Simulation summary

- Sr2Cr2O5 [#47], spins antiparallel between neighbouring (001) planes: r2SCAN meta-GGA cell parameter a 3.752 Å, unit-cell edge length b 3.881 Å, c-axis length 7.877 Å, mass density 5.202 g/cm3, average distance from each atom to its closest neighbor 2.072 Å